Computed values

With HSE06, we obtain for Ba2SnS3F2 (Pnma) a theoretical smallest valence-to-conduction band separation at the same k-point of 3.46 eV. Calculations on Sr4Ga2O7 (P21/c) with HSE06 yield a theoretical smallest valence-to-conduction band separation at the same k-point of 4.79 eV. With HSE06, we obtain for Dy3Cu3Sb4 (I-43d) (remark: 4f levels left out) a theoretical smallest valence-to-conduction band separation at the same k-point of 0.69 eV. With HSE06, we obtain for KNO2 (Cm) a theoretical smallest valence-to-conduction band separation at the same k-point of 4.47 eV. Calculations on Ca4RuO6 (R-3c) with HSE06 yield a theoretical smallest valence-to-conduction band separation at the same k-point of 1.94 eV. Calculations on LiRhS2 (P-3m1) with r2SCANh yield a theoretical smallest valence-to-conduction band separation at the same k-point of 2.03 eV, a crystal density of 4.61 g/cc and a signed distance to the hull of all other phases (positive above) of -23 meV atom⁻¹. Calculations on MgBeSn2As4 (I-4) with B3LYP yield a theoretical smallest valence-to-conduction band separation at the same k-point of 1.36 eV, a theoretical band gap with SOC of 1.24 eV, a crystal density of 4.60 g/cc and a signed distance to the hull of all other phases (positive above) of 23 meV atom⁻¹. With HSE06, we obtain for MnCr2S4 (C2/m) a theoretical smallest valence-to-conduction band separation at the same k-point of 1.94 eV. With HSEsol, we obtain for chalcopyrite AgGaSe2 (I-42d) a theoretical smallest valence-to-conduction band separation at the same k-point of 1.35 eV, a crystal density of 5.77 g/cc and a signed distance to the hull of all other phases (positive above) of -60 meV atom⁻¹. Measurements on it find a band gap of 1.82 eV (chalcopyrite) and a density of 5.84 g/cm³ (chalcopyrite, X-ray). Calculations on Cu2CdGeTeS3 (Cm) with HSE06 yield a theoretical smallest valence-to-conduction band separation at the same k-point of 1.21 eV. With HSE06, we obtain for Zn3TeS2 (Imm2) a theoretical smallest valence-to-conduction band separation at the same k-point of 2.20 eV. Calculations on MgIrO4 (P2/c) with r²SCAN yield a theoretical smallest valence-to-conduction band separation at the same k-point of 0.59 eV.